Simulation summary

Q: What does r2SCAN+rVV10 give for a surface Ir atom (bonded to 9 Ir, and to In of the adsorbate; level with the adsorbate-free surface's top heavy atom) beside intact adsorbed InCl3 on bare Ir(111) (coverage 0.98 per nm²) (remark: at best metastable, as a reacted form is lower)?
A: The shortest bond length Ir-Ir is 2.68 Å, the longest bond length Ir-Ir is 2.77 Å and the bond length Ir-In (to the adsorbate) is 2.57 Å.